| Compound | Symmetry | Case | Theory | Remark | Result |
|---|---|---|---|---|---|
| α-quartz silicon(IV) oxide | - | V$_{O}$ center, total spin moment of 0 μB in the +2 charge state and 1 μB in the +1 charge state | HSE | one charge is never the lowest (negative U); one vibration describes it poorly; such values missed their lab check | Huang Rhys factor (charge +2, from the geometry of charge +1) 64; effective phonon energy (charge +2, along the +2/+1 configuration coordinate) 32 meV; Huang Rhys factor (charge +1, from the geometry of charge +2) 57; effective phonon energy (charge +1, along the +2/+1 configuration coordinate) 46 meV; emission width at 0 K (hole capture at charge +1) 0.73 eV |
| P21/c Hf$_{0.5}$Zr$_{0.5}$O$_2$ with 6.25% of the cations replaced by Ga, charge-balanced by O vacancies at 1.56% site concentration | - | cell and ions relaxed to zero stress, single Hf$_{15}$Zr$_{15}$Ga$_2$O$_{63}$ SQS cell | GGA-PBEsol | not checked against measurements | energy relative to the polar Pca21 phase -50.5 meV per formula unit |
| nickel monoaluminide (NiAl) | Pm-3m | vacancy-mediated migration of Ge, Al-site substitutional–vacancy pair, vacancy also on the Al site | r²SCAN | this method missed its lab check; an upper bound | activation energy of diffusion at a fixed vacancy concentration 1.86 eV |
| zinc-blende gallium monoarsenide | - | Sn$_{As}$ center, lowest-energy configuration for each charge state | HSE | - | relaxation volume (charge -1, Fermi level at the valence band top) 12.9 Å³; relaxation volume (charge -1, Fermi level at the conduction band bottom) -5.9 Å³; slope of the formation energy with tensile biaxial strain in the (001) plane (charge -1, Fermi level at the valence band top) -67 meV/%; slope of the formation energy with tensile strain under uniaxial stress along [110] (charge -1, Fermi level at the valence band top) -33 meV/% |
| Si–O bond-breaking reaction of the SiO$_2$ model cluster Si(OSiH$_3$)F$_2$-OSiH$_3$ with HF and AcOH in water | - | 3 additional explicit water molecules, 1 M preassociated etchant, associative pathway | ωB97M-V/SMD//B3LYP-D4 | this method missed its lab check | gas-phase electronic part of the Gibbs energy barrier at 25 °C -6.1 kJ/mol; continuum solvation part of the Gibbs energy barrier at 25 °C -32.5 kJ/mol; zero-point part of the Gibbs energy barrier at 25 °C 12.8 kJ/mol; thermal enthalpy part of the Gibbs energy barrier at 25 °C -1.8 kJ/mol; entropic (-TΔS) part of the Gibbs energy barrier at 25 °C 63.7 kJ/mol |
| amorphous HfO$_2$ with 6.7 OH/nm² | - | reaction [C6H5N]H* + Hf(NEtMe)4 → [C6H5N]Hf(NEtMe)3* + HNEtMe (Hf(NEtMe)4 = tetrakis(ethylmethylamido)hafnium) at a full inhibitor layer of aniline (bound by aniline + OH* → C6H6N* + H2O; 4.2 per nm²), less one molecule per cell,, in-plane cell area 1.19 nm², pressure of the gas 10 Pa | transition-state theory on ωB97M-V//r2SCAN+rVV10 | not checked against measurements; crowded by its periodic images; one patch of a glass that a learned potential made; with estimated vibrations | log10 of the net rate per site in s⁻¹, ignoring competing reactions (150 °C) -4.5; log10 of the net rate per site in s⁻¹, ignoring competing reactions (250 °C) -4.3; log10 of the net rate per site in s⁻¹, ignoring competing reactions (350 °C) -4.2 |
| the second intermediate in the aqueous cleavage of the Si-O bond of Si(CH=CH2)(OH)2-OSiH3 (a cluster model of a low-k film or a silane's monolayer) by HF with H3O⁺ | - | 3 further explicit waters, etchant at 1 mol/L, its parts already together, associative path; at this point: adduct | ωB97M-V/SMD//B3LYP-D4 | - | Si-O Wiberg bond order (bond to the leaving group) 0.35; intrinsic atomic orbital charge on the central Si 1.81 e; intrinsic atomic orbital charge on the leaving O -0.85 e; Si-F Wiberg bond order (new bond) 0.52 |
| clean Si(001)-2x1, rebonded SB-stepped | - | reaction SiH2Cl2(g) → SiHCl2* + H* (dissociative adsorption) at the two atoms of the upper terrace's last dimer (bare Si and bare Si), periodic surface cell, 4.73 nm² | rev-vdW-DF2//r2SCAN+rVV10 | r2SCAN+rVV10 missed its lab check on barriers; the steps were kept buckled, though a level form with spins is lower in some methods | activation barrier (from the adsorbed state) 0.41 eV; transition-state energy (relative to the separated reactants) -0.09 eV; reverse barrier 1.94 eV; overall barrier (largest rise from any state to a later one) 0.41 eV |
| the aqueous cleavage of the As-O bond of As(OH)2-OAs(OH)2 (a cluster model of the native oxide of a III-V compound of As) by water | - | 3 further explicit waters, in pure water, associative path | ωB97M-V/C-PCM//B3LYP-D4 | this method missed its lab check | Gibbs energy barrier at 25 °C (largest rise from the reactants or any minimum reached first) 89.0 kJ/mol; log10 of the Eyring rate per bond in s⁻¹ (25 °C, in pure water) -2.8 |
| solid Ga2(NEt2)2(tBu)2Cl2 | - | molecular crystal, space group P-1, 1 formula unit per primitive cell | r2SCAN-D4//rev-vdW-DF2 | the same calculation in rev-vdW-DF2 missed its lab check on differences between like compounds; melting and decomposition are ignored; this method overstates metal-organics' vapor pressures, on average over tenfold; a very soft mode may overstate the entropy and pressure | log10 of the vapor pressure in Pa (25 °C) -3.9; log10 of the vapor pressure in Pa (150 °C) 2.3; log10 of the vapor pressure in Pa (200 °C) 3.9; log10 of the vapor pressure in Pa (250 °C) 5.1; sublimation temperature at a vapor pressure of 1 Torr 417 K |
| appearance of O⁺ from gaseous Ru(O)H under electron impact (co-products: RuH + 2 e⁻) | - | - | r2SCAN-D4//ωB97X-D3(BJ) | not checked against measurements | thermochemical threshold energy at 0 K 19.04 eV |
| vacancy-compensated Mg-doped Pca2₁ Hf$_{0.5}$Zr$_{0.5}$O$_2$, Mg on 3.12% of cation sites and vacancies on 1.56% of O sites | - | (111) layer under equibiaxial strain of -3%, one Zr$_{16}$Hf$_{15}$MgO$_{63}$ special quasi-random cell, domain-wall-free switching with interchange of spacer and polar sublayers | r2SCAN+rVV10 | - | mean travel of the anions relative to the cations 0.573 Å; effective charge of an anion over its travel -1.97 e |
| layered h-Al$_{0.67}$Sc$_{0.33}$N (constrained flat) with 18.8 cat.% Mg and charge-compensating nitrogen vacancies (6.25% of N sites) | - | cell and ions relaxed to zero stress, single Al$_{23}$Sc$_{16}$Mg$_9$N$_{45}$ SQS cell | GGA-PBEsol | not checked against measurements | lattice constant a 3.514 Å; lattice constant c 4.277 Å |
| a-In–Ga–Zn–O with cation ratio In:Ga:Zn = 3:1:2 | - | O atom (bonded to 1 In and 2 Zn; 3.43 Å from the defect) at an O vacancy (charge 0; the missing O was bonded to 1 In, 1 Ga and 2 Zn; nearest metals In at 1.4 Å, Zn at 1.8 Å, Zn at 2.6 Å, Ga at 3.0 Å and Ga at 3.6 Å) | HSE06 on r2SCAN geometries | such values missed their lab check; a learned potential made the glass | quadrupole coupling C_Q of ¹⁷O 3.45 MHz |
| Ir(111)/WSi$_2$(110) heterointerface (fcc Ir, C11b WSi$_2$) | - | listed bottom to top, 3:1 surface-cell match, strain ≤ 2.3%, close-packed rows parallel | PBEsol + SOC + Landauer transport | the same calculation in r2SCAN missed its lab check on sharp joins of pure metals; an idealized interface; sensitive to the cell, as the crystal has few channels | specific resistance 10.6 fΩ m²; mean electron reflection probability (incident from the lower Ir) 96.3 %; mean electron reflection probability (incident from the upper WSi2) 50.0 %; Landauer conductance per area 0.06902 ×10¹⁵ S/m² |
| an O vacancy with added H near the interface of amorphous HfO2 on amorphous In3GaZn2O8 | - | 0.5 Å into the amorphous In3GaZn2O8 from interface 2 | HISS | one site in one model; the defect moves or rebonds away from this site; a lower structure may be missing; not checked against measurements | binding energy (positive if bound) relative to a free H atom (Fermi level at the CBM of amorphous In3GaZn2O8) 2.14 eV |
| Sc,Mo-codoped polar orthorhombic ZrO$_2$ (Pca2₁) with 6.25% Sc and 3.12% Mo on the cation sites | - | cell and ions relaxed to zero stress, single Zr$_{29}$Sc$_2$MoO$_{64}$ SQS cell | GGA-PBEsol | not checked against measurements | Hill bulk modulus 193 GPa; Hill shear modulus 99 GPa |
| adsorbed Ru(CF$_3$C(O)CC(CF$_3$)O) on Ru(0001) | - | - | rev-vdW-DF2 | - | net Bader charge on the adsorbate -1.14 e; work function change on adsorption (one adsorbate per 1.59 nm²) 0.33 eV; highest harmonic wavenumber of the adsorbate 1248 cm-1 |
| wurtzite-structure AlN with 6.25% cation-site occupancy by hafnium and 2.08% charge-compensating metal-site vacancies | - | (0001) film, ε$_{xx}$ = ε$_{yy}$ = -1%, single SQS cell (Al$_{44}$Hf$_3$N$_{48}$) | GGA-PBEsol | the same calculation in r2SCAN+rVV10 missed its lab check | electromechanical coupling kt² 7.5 % |
| Se-site Pt in free-standing 1T-PtSe$_2$ single layer | - | - | HSE | such values missed their lab check | transition level above valence band (0/-1) 2.20 eV; transition level below conduction band (0/-1) -0.22 eV; transition level relative to the vacuum level (0/-1) -3.93 eV |
| cubic Dy2O3 | - | substitutional Ge impurity at the Dy site, Wyckoff 8a site, 6-fold coordinated by O, mean neighbour distance 2.28 Å | HSE | - | distance from the Ge atom to its nearest neighbour, O (charge +1) 1.97 Å; displacement of the Ge atom from the lattice site (charge +1) 0.00 Å; distance from the Ge atom to its nearest neighbour, O (charge -1) 2.03 Å; displacement of the Ge atom from the lattice site (charge -1) 0.25 Å |
| zinc-blende SiGe | F-43m | interstitial Au, an ordered alloy, in the lowest form on its migration path | HSE | a rival form or path lies close; not checked against measurements | relaxation volume (charge -1, Fermi level at the valence band top) 18.5 Å³; relaxation volume (charge -1, Fermi level at the conduction band bottom) 21.4 Å³ |
| a-InGaZnO$_4$ at a low density of 4.75 g/cm³ | - | In atom (bonded to 5 O; 2.63 Å from the defect) at interstitial H (charge +1; as a hydroxyl; nearest metals In at 2.6 Å, In at 2.6 Å, Ga at 2.8 Å, Zn at 3.4 Å and In at 3.5 Å) | HSE06 on r2SCAN geometries | such values missed their lab check, which had only other elements; a learned potential made the glass; the sign means little, as η is near 1 | quadrupole coupling C_Q of ¹¹⁵In -150 MHz |
| gaseous TiF4(thf)⁺ | - | doublet, in loosely held pieces, cation of: tetrafluoro(tetrahydrofuran)titanium | ωB97X-D3(BJ) | - | zero-point energy 3.405 eV |
| the reaction Mo(NH)F* → Mo(HF)N* on Mo/N-terminated β-Mo2N(001) | - | - | r2SCAN+rVV10//rev-vdW-DF2 | the same calculation in rev-vdW-DF2 missed its lab check; the barrier may be far too high, as the path may not begin at the reactant's lowest pose | activation barrier from the adsorbed reactant 2.48 eV |
| the reaction Ti(N(CH3)2)Cl2* → TiCl2* + N(CH3)2* on Al-terminated Al3Ti(110) | - | - | rev-vdW-DF2 | this method missed its lab check | activation barrier from the adsorbed reactant 0.92 eV |
| t-ZrO$_2$ (101) slab in vacuum (P42/nmc, 2 cation layers) | - | indexing cell 3.6 Å × 3.6 Å × 5.2 Å, H$_2$O uptake of 4 per 45 Å² per side | r2SCAN+rVV10 | not checked against measurements | change from the bulk in the spacing between cation layers 1 and 2 (counted from the surface, mean of both faces) 3.4 % |
| a shorted capacitor of polar (Pca21) Hf0.5Zr0.5O2 (001) between Mo(110) electrodes | - | 8 cation planes thick, ordered alloy, bcc Mo strained to fit the film, abrupt single-domain model, polarization counted from cubic fluorite, with Ti in place of all the outermost cations at its top interface, polarized away from the top interface | TASK on r2SCAN+rVV10 geometries | the same calculation in HSE06 missed its lab check | electron barrier (interface that the polarization points away from) 1.59 eV; electron barrier (interface that the polarization points toward) 1.81 eV; hole barrier (interface that the polarization points away from) 3.75 eV; hole barrier (interface that the polarization points toward) 3.53 eV |
| α-aluminum(III) oxide | - | Ba$_{Al}$ center, charge state -1, off-center Ba, free-carrier scattering neglected, defect concentration 1×10²⁰ cm⁻³ | PBEsol (partly with r2SCAN force constants) + T-matrix and Boltzmann transport | the same calculation in r2SCAN missed its lab check on dopants that give free carriers; the defect's scattering is probably a little low | mean phonon-defect scattering rate from the force-constant change alone (2 THz) 0.90 ns⁻¹; mean phonon-defect scattering rate from the force-constant change alone (3 THz) 4.4 ns⁻¹; mean phonon-defect scattering rate from the force-constant change alone (4 THz) 14 ns⁻¹; mean phonon-defect scattering rate from the force-constant change alone (6 THz) 140 ns⁻¹; mean phonon-defect scattering rate from the force-constant change alone (8 THz) 190 ns⁻¹; mean phonon-defect scattering rate from the force-constant change alone (12 THz) 250 ns⁻¹ |
| β-trisilicon tetranitride | - | Fe$_{Si}$ center, total spin moment of 5 μB in the -1 charge state and 4 μB in the -2 charge state | HSE | such values missed their lab check | relaxation energy (charge -1, from the geometry of charge -2) 0.61 eV; Huang Rhys factor (charge -1, from the geometry of charge -2) 6.7; effective phonon energy (charge -1, along the -1/-2 configuration coordinate) 80 meV; relaxation energy (charge -2, from the geometry of charge -1) 0.59 eV; Huang Rhys factor (charge -2, from the geometry of charge -1) 6.7; effective phonon energy (charge -2, along the -1/-2 configuration coordinate) 77 meV |
| SiHF adsorbate on a Si/Ti-terminated (131) slab of C54-type TiSi$_2$ (bulk axes a < b < c) | - | - | optB88-vdW//rev-vdW-DF2 | the same calculation in rev-vdW-DF2 missed its lab check; some starts fell apart, so it may be short-lived | formation energy (against HF(g), SiH4(g) and H2(g)) -2.28 eV |
| A15 Mo$_3$Ga | - | DFT-r2SCAN optimised crystal structure | LAK | - | product ρλ of resistivity and mean free path (constant mean free path) 13.0 ×10⁻¹⁶ Ω m² |